DFT results

(101) face of low cristobalite (SiO$_{2}$) bearing 4.9 F atoms per nm², etch step (*O)3SiF + HF(g) → (*O)2SiF2 + *OH (HF breaking the Si-O back bond), 1.63 nm² cell by HSE06-D3(BJ)//r²SCAN+rVV10 with a ωB97M-V cluster correction (remark: r2SCAN+rVV10 missed its lab check on barriers) => activation energy from the adsorbed state 1.24 eV, transition-state energy relative to the separated reactants 1.06 eV, energy barrier for the reverse reaction 0.91 eV, E$_{a}$,overall (largest value of later-state energy minus earlier-state energy) 1.24 eV